DFT results

DFT-PBE run on clinopyroxene MgGeO₃ (001) surface, 5.1-Å-thick slab finished: IP = 6.2 eV
DFT-r2SCAN run on MgCuAl2 (Cmcm), (001) surface, 3.5 Å film finished: electron work function = 4.2 eV
DFT (LDA) run on Ga₂InAs₃ (100) surface (Imm2, no. 44), 4.1-Å-thick slab finished: surface formation energy = 0.6 J m⁻²
DFT-r2SCAN run on Ga2AlInAs2Sb2 (Pm) (remark: doubtful: it includes the strain energy of another functional's geometry) finished: formation energy per atom = -0.3 eV/atom
DFT-PBEsol run on ZrN (P63/mmc) finished: a-axis length = 3.171 Å, cell parameter along the c axis = 5.640 Å, density ρ = 7.117 g/cc, average nearest-neighbor distance = 2.311 Å, separation of the closest pair of atoms = 2.311 Å [experimental value: ZrN (cubic, Fm-3m): density = 7.09 g/cm³ (298 K)]
DFT-PBEsol run on Mg2SnSiN4 (I-4), Bi substituting for Mg (site 1 of 2), 1 in 8 finished: substitutional energy = 5.1 eV
DFT-PBE run on Mg2SSe (R3m), (11-20) surface, 8.3 Å film finished: surface formation energy = 0.5 J m⁻²
DFT-r2SCAN run on TaTiGe₂Si₂ (C2, no. 5), In_Si center (10-fold site), 25% In-doped finished: a-axis length = 5.024 Å, unit-cell edge length b = 8.631 Å, cell parameter along the c axis = 5.075 Å, ⟨dNN⟩ (dopant site, 10-fold coordination) = 2.853 Å, volumetric strain based on volume per atom = 5.590 %